Computed values

substrate-free ZrO<sub>2</sub> film 8 cation layers thick, cut parallel to the (110) plane of the monoclinic P21/c crystal, NH-for-O exchange at a coverage of 1 per 39 Å² on each surface | r²SCAN+rVV10 (remark: not checked against measurements) | surface energy (mean of both faces, relative to the crystal and free NH3 and H2O at 0 K) 2.21 J/m2 | energy relative to the bulk monoclinic (P21/c) phase and free NH3 and H2O at 0 K 664.4 meV per cation | energy change from the bare film (per O replaced by NH, taking up NH3 and giving off H2O, negative if favorable) 1.198 eV
substrate-free HfO<sub>2</sub> film 6 cation layers thick, cut parallel to the (100) plane of the monoclinic P21/c crystal, 27 Å² surface cell, 1 × (one O swapped for 2 F) on each of the top and bottom faces | one-shot HSE06 on r²SCAN+rVV10 orbitals and geometries (remark: not checked against measurements) | surface energy (mean of both faces, relative to the crystal and free HF and H2O at 0 K) 0.42 J/m2 | energy relative to the bulk monoclinic (P21/c) phase and free HF and H2O at 0 K 118.4 meV per cation | energy change from the bare film (per O replaced by 2 F, taking up HF and giving off H2O, negative if favorable) -2.389 eV | change in ionisation energy from the bare film (from the bulk band edge, mean of both faces) 1.17 eV